Calculations on Se substituting for Cu in CuBS2 (I-42d) (1 in 8) with SOGGA11 (remark: doubtful) yield a net μ_spin per cell of 0.001 μ_B and a maximum site-projected spin moment of 0.000 μ_B. With DFT (r2SCAN), we obtain for a neutral arsenic vacancy (V_As) in Ba4Au2AsP (No. 10) (32 atoms per supercell) (remark: doubtful) a net μ_spin per cell of 0.321 μ_B and a maximum site-projected spin moment of 0.031 μ_B. With SCAN+rVV10, we obtain for Sn substituting for In (site 2 of 2) in In3Al3B2N8 (Cmm2) (1 in 6) a net μ_spin per cell of 1 μ_B and a maximum site-projected spin moment of 0.109 μ_B. With DFT-LDA, we obtain for a bismuth dopant on a selenium site (Bi_Se) (site 2 of 3) in Pb2Sn2SSe3 (No. 99) (1/12 substitution) (remark: doubtful) a net μ_spin per cell of 0.000 μ_B and a maximum site-projected spin moment of 0.000 μ_B. Calculations on a neutral aluminum antisite on the phosphorus site (Al_P) in Ga3Al3N4P2 (No. 115) (48 atoms per supercell) with DFT (r2SCAN) (remark: doubtful: the moment doesn't fit the electron count, so bands are partly filled on this k-mesh) yield a net μ_spin per cell of 0.667 μ_B and a maximum site-projected spin moment of 0.118 μ_B. Calculations on Br substituting for S (site 3 of 4) in HfZrS2Se2 (P3m1) (1 in 12) with mBEEF (remark: doubtful: the moment doesn't fit the electron count, so bands are partly filled on this k-mesh) yield a net μ_spin per cell of 0.623 μ_B and a maximum site-projected spin moment of 0.143 μ_B. With BEEF-vdW, we obtain for a phosphorus dopant on an oxygen site (P_O) (next to 6 Sr) in BaSr3O4 (No. 221) (1/16 substitution) a net μ_spin per cell of 0.998 μ_B. With WC, we obtain for a selenium dopant on an antimony site (Se_Sb) in Sr3BSbO3 (No. 194) (1/6 substitution) (remark: doubtful) a net μ_spin per cell of 0.001 μ_B and a maximum site-projected spin moment of 0.000 μ_B.